First-principles data

When FeVP in Pnma, orthorhombic is calculated with r2SCAN, the largest atomic moment is 0.66 μB, the magnetisation is 0.00 T, the size of the spin polarisation at Fermi level is 0.00 % and the lead of parallel spins over the best other order is -7 meV per magnetic atom.

In the lab, VLuO4 (I41/amd) shows a density of 6.23 g/cm³ (zircon type). When zircon-type VLuO4 in I41/amd, tetragonal is calculated with r2SCAN, the density is 6.30 g/cm³, the energy above competing phases is -196 meV/atom and the cohesive energy is 6.64 eV/atom.